crystal & space group & system & method & remark & result \\
\hline
Ti2MoNi & Fm-3m & - & BEEF-vdW & - & mean density of states in a window of roughly ±0.2 eV centred on E_F 0.560 states/eV per atom; mean Fermi speed 3.203 10⁵ m/s \\
tetragonal Ba2CaReO6 & - & - & PBEsol & - & mean density of states in a window of roughly ±0.2 eV centred on E_F 0.442 states/eV per atom \\
Heusler MnNi2Sb & Fm-3m & - & LDA (VWN) & - & mean density of states in a window of roughly ±0.2 eV centred on E_F 0.556 states/eV per atom; mean Fermi speed 4.519 10⁵ m/s; spin polarization near the Fermi level -8.87 %; largest atomic spin magnetic moment 3.404 Bohr magnetons \\
ZrTiSe2Te2 & P-3m1 & - & HSE06 & - & mean density of states in a window of roughly ±0.2 eV centred on E_F 0.296 states/eV per atom \\
In2B2N3As & P3m1 & - & LDA & doubtful & mean density of states in a window of roughly ±0.2 eV centred on E_F 0.425 states/eV per atom \\
Rh2CoAl2 & I4/mmm & - & HSE06 & doubtful: the cell isn't fully relaxed & mean density of states in a window of roughly ±0.2 eV centred on E_F 0.111 states/eV per atom; spin polarization near the Fermi level 79.36 %; largest atomic spin magnetic moment 2.424 Bohr magnetons \\
VGe & P213 & - & BEEF-vdW & - & mean density of states in a window of roughly ±0.2 eV centred on E_F 0.572 states/eV per atom \\
NbCr6Mo & P4/mmm & - & PBEsol & - & mean density of states in a window of roughly ±0.2 eV centred on E_F 0.552 states/eV per atom \\
MnRhNiAl & Pmmm & - & LDA & - & mean density of states in a window of roughly ±0.2 eV centred on E_F 0.409 states/eV per atom; mean Fermi speed 4.330 10⁵ m/s; spin polarization near the Fermi level 5.56 %; largest atomic spin magnetic moment 3.373 Bohr magnetons; E_MCA (positive: easy axis, negative: easy plane) -0.094 meV atom⁻¹; magnetocrystalline anisotropy energy density (positive for an easy axis) -1.239 MJ/m³ \\
LuNiAl2 & Cmcm & - & LDA & - & mean density of states in a window of roughly ±0.2 eV centred on E_F 0.425 states/eV per atom \\
Pd3Ag2Pb & Cmmm & - & OFR2 & - & mean density of states in a window of roughly ±0.2 eV centred on E_F 0.274 states/eV per atom \\
zincblende tantalum carbide & - & - & mBEEF & - & mean density of states in a window of roughly ±0.2 eV centred on E_F 0.328 states/eV per atom; mean Fermi speed 7.471 10⁵ m/s \\
Ti2Pt3Ni3 & Pmmm & +1% uniaxial strain along [010] & LAK & doubtful: the average over energy may be far from the value at the Fermi level itself, and can even change the other way & mean density of states in a window of roughly ±0.2 eV centred on E_F 0.285 states/eV per atom \\
Cu2Ag7 & P-31m & pressure: 6 GPa & r2SCAN & - & mean density of states in a window of roughly ±0.2 eV centred on E_F 0.223 states/eV per atom \\
Mn2SiGe & P21 & - & optB88-vdW & - & mean density of states in a window of roughly ±0.2 eV centred on E_F 0.679 states/eV per atom; spin polarization near the Fermi level -46.11 %; largest atomic spin magnetic moment 1.076 Bohr magnetons \\
In3Te & Imm2 & - & r2SCAN & - & mean density of states in a window of roughly ±0.2 eV centred on E_F 0.340 states/eV per atom; mean Fermi speed 9.042 10⁵ m/s \\
ψ-Au3In2 & - & - & PBEsol+D3(BJ) & - & mean density of states in a window of roughly ±0.2 eV centred on E_F 0.278 states/eV per atom \\
Hf3SSeTe4 & P3m1 & pressure: 6 GPa & rev-vdW-DF2 & - & mean density of states in a window of roughly ±0.2 eV centred on E_F 0.301 states/eV per atom \\
RhCo7 & P-6m2 & - & HSE06 & - & mean density of states in a window of roughly ±0.2 eV centred on E_F 0.243 states/eV per atom; spin polarization near the Fermi level -27.57 %; largest atomic spin magnetic moment 2.102 Bohr magnetons \\
Au5Al3 & Cmmm & - & HSE12s+SOC & - & mean density of states in a window of roughly ±0.2 eV centred on E_F 0.176 states/eV per atom \\
NbAl3 & Pm-3m & - & HSE06 & - & mean density of states in a window of roughly ±0.2 eV centred on E_F 0.423 states/eV per atom; mean Fermi speed 6.589 10⁵ m/s \\
Tl5AgO2Te & P4/mmm & - & GAM & - & mean density of states in a window of roughly ±0.2 eV centred on E_F 0.218 states/eV per atom \\
MgHf2B6 & P6/mmm & at the lattice parameters of MgNb2B6 & HSE03 & - & mean density of states in a window of roughly ±0.2 eV centred on E_F 0.133 states/eV per atom \\
NbCoGa & P-62m & at the lattice parameters of NbCoSn & PBEsol & - & mean density of states in a window of roughly ±0.2 eV centred on E_F 0.887 states/eV per atom \\
SrAg3Al2 & P6/mmm & - & MS-PBEl & - & mean density of states in a window of roughly ±0.2 eV centred on E_F 0.481 states/eV per atom \\
Ti3Co2Au3 & P-62m & pressure: 8 GPa & r2SCAN & - & mean density of states in a window of roughly ±0.2 eV centred on E_F 0.676 states/eV per atom \\
CoAu4Cu3 & Pmmm & - & HSE06 & doubtful: the cell isn't fully relaxed & mean density of states in a window of roughly ±0.2 eV centred on E_F 0.199 states/eV per atom; spin polarization near the Fermi level -3.91 %; largest atomic spin magnetic moment 2.386 Bohr magnetons \\
In2Au4SbBi & Fmmm & - & SCAN+rVV10 & doubtful: it relaxed to a cell whose proportions differ from the given one's by over 8% & mean density of states in a window of roughly ±0.2 eV centred on E_F 0.414 states/eV per atom \\
Sn2ZrS3Te3 & P3m1 & uniaxial strain ε = -0.8% along [11-20] & r²SCAN+rVV10 & - & mean density of states in a window of roughly ±0.2 eV centred on E_F 0.207 states/eV per atom; energy relative to the unstrained structure 0.506 meV atom⁻¹; tension-positive uniaxial stress -0.639 GPa \\
Sr2Au6Sn & Fm-3m & - & TPSS & - & mean density of states in a window of roughly ±0.2 eV centred on E_F 0.361 states/eV per atom \\
Mg2Sn2S3Se & R-3m & - & PBEsol & - & mean density of states in a window of roughly ±0.2 eV centred on E_F 0.056 states/eV per atom \\
Ta3Rh5 & Cmmm & - & mBEEF & - & mean density of states in a window of roughly ±0.2 eV centred on E_F 0.725 states/eV per atom \\